Simulation summary

* CuNiTe in F-43m, no. 216, neutral vacancy on the Te sublattice, 24-atom supercell, referenced to the pure elements: BEEF-vdW (remark: doubtful: it includes the strain energy of another functional's geometry) formation energy E_f 2.6 eV
* ordered Mg0.5Cd0.25Zn0.25S in P3m1, no. 156, neutral vacancy on the Zn sublattice (site 2 of 2), 48-atom supercell, referenced to the pure elements: GGA-PBEsol formation energy E_f 4.3 eV
* YCoSb2 in P4/nmm, neutral Y vacancy, 32-atom cell, from the pure elements: PET-OMat-S (machine-learned potential) formation energy E_f 3.1 eV
* Al3Mo2V2 in R-3m, no. 166, neutral vacancy on the Mo sublattice, 28-atom supercell, referenced to the pure elements: TM (remark: doubtful: it includes the strain energy of another functional's geometry) formation energy E_f 2.2 eV
* Ni3Cu2Ge2 in R-3m, no. 166, neutral H interstitial, 28-atom supercell, referenced to the pure elements: LDA (remark: doubtful: it includes the strain energy of another functional's geometry) formation energy E_f -0.1 eV
* In6GaAlN8 in P3m1, neutral He interstitial, 32-atom cell, from the pure elements: r²SCAN+rVV10 (remark: doubtful: it includes the strain energy of another functional's geometry) formation energy E_f 1.1 eV
* Rb2TeN2 in C2/c, no. 15, neutral vacancy on the Te sublattice, 30-atom supercell, referenced to the pure elements: HSE06 (remark: doubtful: it includes the strain energy of another functional's geometry) formation energy E_f 4.0 eV
* ordered WS0.5Se1.5 in Imm2, no. 44, neutral Li interstitial, 24-atom supercell, referenced to the pure elements: OFR2 (remark: doubtful: it includes the strain energy of another functional's geometry) formation energy E_f -0.1 eV